C1 N1 Zr2 in R-3m by DFT-r2SCAN -> charge-current spin polarization P_j (majority spin positive) 0.00 %, minimum directional plasma frequency 6.36 eV, ω_p (maximum over directions) 6.52 eV, resistivity–mean free path product 10.9 10⁻¹⁶ Ω m², (ρλ)_min (best transport axis) 10.8 10⁻¹⁶ Ω m², ρλ along the worst axis 11.0 10⁻¹⁶ Ω m²
Ti4Os3 in I4/mmm by DFT-r2SCAN -> charge-current spin polarization P_j (majority spin positive) 0.00 %, minimum directional plasma frequency 2.59 eV, ω_p (maximum over directions) 3.97 eV, resistivity–mean free path product 16.7 10⁻¹⁶ Ω m², (ρλ)_min (best transport axis) 13.4 10⁻¹⁶ Ω m², ρλ along the worst axis 32.5 10⁻¹⁶ Ω m²
Al5 Si3 in Pmma by DFT-r2SCAN -> charge-current spin polarization P_j (majority spin positive) 0.00 %, minimum directional plasma frequency 0.52 eV, ω_p (maximum over directions) 7.57 eV, resistivity–mean free path product 15.1 10⁻¹⁶ Ω m², (ρλ)_min (best transport axis) 9.5 10⁻¹⁶ Ω m², ρλ along the worst axis 966.7 10⁻¹⁶ Ω m²
Pd1 Se6 Ta2 in C2/m by r2SCAN+rVV10 -> charge-current spin polarization P_j (majority spin positive) 0.00 %, rms Fermi velocity 3.63 10⁵ m/s, minimum directional plasma frequency 0.28 eV, resistivity–mean free path product 81.8 10⁻¹⁶ Ω m², (ρλ)_min (best transport axis) 32.9 10⁻¹⁶ Ω m², ω_p,a 0.30 eV
BiScSe2 in R-3m by r2SCAN+rVV10 -> charge-current spin polarization P_j (majority spin positive) 0.00 %, rms Fermi velocity 10.74 10⁵ m/s, minimum directional plasma frequency 0.72 eV, resistivity–mean free path product 31.6 10⁻¹⁶ Ω m², (ρλ)_min (best transport axis) 21.3 10⁻¹⁶ Ω m², ρλ along the worst axis 944.2 10⁻¹⁶ Ω m²
1T-platinum ditelluride by DFT-r2SCAN -> charge-current spin polarization P_j (majority spin positive) 0.00 %, minimum directional plasma frequency 4.10 eV, ω_p (maximum over directions) 4.39 eV, resistivity–mean free path product 18.8 10⁻¹⁶ Ω m², (ρλ)_min (best transport axis) 18.7 10⁻¹⁶ Ω m², ρλ along the worst axis 19.2 10⁻¹⁶ Ω m²
Nb2O3F3 in C2/c by r2SCAN+rVV10 -> charge-current spin polarization P_j (majority spin positive) 0.00 %, rms Fermi velocity 4.15 10⁵ m/s, minimum directional plasma frequency 2.99 eV, resistivity–mean free path product 20.4 10⁻¹⁶ Ω m², (ρλ)_min (best transport axis) 18.0 10⁻¹⁶ Ω m², ρλ along the worst axis 22.2 10⁻¹⁶ Ω m²
Tm7S9 in R-3 by DFT-r2SCAN -> charge-current spin polarization P_j (majority spin positive) 0.00 %, minimum directional plasma frequency 1.82 eV, ω_p (maximum over directions) 4.13 eV, resistivity–mean free path product 26.7 10⁻¹⁶ Ω m², (ρλ)_min (best transport axis) 19.5 10⁻¹⁶ Ω m², ρλ along the worst axis 98.8 10⁻¹⁶ Ω m²
Ac3 S2 Sb2 in I2₁3 by DFT-r2SCAN -> charge-current spin polarization P_j (majority spin positive) 2 %, minimum directional plasma frequency 2.18 eV, ω_p (maximum over directions) 2.18 eV, resistivity–mean free path product 39.4 10⁻¹⁶ Ω m², (ρλ)_min (best transport axis) 39.4 10⁻¹⁶ Ω m², ρλ along the worst axis 39.4 10⁻¹⁶ Ω m²
P1 Sc2 Se1 in P4/mmm by DFT-r2SCAN -> charge-current spin polarization P_j (majority spin positive) 0.00 %, minimum directional plasma frequency 4.79 eV, ω_p (maximum over directions) 4.96 eV, resistivity–mean free path product 14.9 10⁻¹⁶ Ω m², (ρλ)_min (best transport axis) 14.8 10⁻¹⁶ Ω m², ρλ along the worst axis 15.0 10⁻¹⁶ Ω m²
B3 C1 Lu1 in P4/mbm by DFT-r2SCAN -> charge-current spin polarization P_j (majority spin positive) 0.00 %, minimum directional plasma frequency 3.92 eV, ω_p (maximum over directions) 7.46 eV, resistivity–mean free path product 14.4 10⁻¹⁶ Ω m², (ρλ)_min (best transport axis) 7.6 10⁻¹⁶ Ω m², ρλ along the worst axis 25.8 10⁻¹⁶ Ω m²
rocksalt hafnium nitride by DFT-r2SCAN -> charge-current spin polarization P_j (majority spin positive) 0.00 %, minimum directional plasma frequency 9.34 eV, ω_p (maximum over directions) 9.34 eV, resistivity–mean free path product 6.6 10⁻¹⁶ Ω m², (ρλ)_min (best transport axis) 6.6 10⁻¹⁶ Ω m², ρλ along the worst axis 6.6 10⁻¹⁶ Ω m²
Ag4 Pt1 in I4/m by DFT-r2SCAN -> charge-current spin polarization P_j (majority spin positive) 0.00 %, minimum directional plasma frequency 6.39 eV, ω_p (maximum over directions) 6.70 eV, resistivity–mean free path product 12.0 10⁻¹⁶ Ω m², (ρλ)_min (best transport axis) 11.6 10⁻¹⁶ Ω m², ρλ along the worst axis 13.0 10⁻¹⁶ Ω m²
β-NiGa by DFT-r2SCAN -> charge-current spin polarization P_j (majority spin positive) 0.00 %, minimum directional plasma frequency 7.42 eV, ω_p (maximum over directions) 7.42 eV, resistivity–mean free path product 7.1 10⁻¹⁶ Ω m², (ρλ)_min (best transport axis) 7.1 10⁻¹⁶ Ω m², ρλ along the worst axis 7.1 10⁻¹⁶ Ω m²
Au5ZnSi in P4/mmm by DFT-r2SCAN -> charge-current spin polarization P_j (majority spin positive) 0.00 %, minimum directional plasma frequency 7.33 eV, ω_p (maximum over directions) 7.40 eV, resistivity–mean free path product 10.3 10⁻¹⁶ Ω m², (ρλ)_min (best transport axis) 10.1 10⁻¹⁶ Ω m², ρλ along the worst axis 10.6 10⁻¹⁶ Ω m²
Bi3 Pb1 Sb6 in R3m by r2SCAN+rVV10 -> charge-current spin polarization P_j (majority spin positive) 0.00 %, rms Fermi velocity 6.64 10⁵ m/s, minimum directional plasma frequency 2.79 eV, resistivity–mean free path product 31.3 10⁻¹⁶ Ω m², (ρλ)_min (best transport axis) 27.5 10⁻¹⁶ Ω m², ρλ along the worst axis 43.3 10⁻¹⁶ Ω m²